Calculated properties

Crystal, Functional, Remark, Grain boundary energy [J/m²]
asymmetric 52.2° grain boundary (5 -11 3)/(-5 -9 7) (Σ31) in fcc Ir, r2SCAN, not checked against measurements, 1.59
Σ3 (55-4)/(-1-18) ATGB with a [1-10] tilt axis in bcc-Ta, PBEsol, the same calculation in r2SCAN missed its lab check, 0.736